Computed values

## Σ5(310)[001] STGB in fcc Cu
r2SCAN results
minimum Cu–Cu separation: 2.29 Å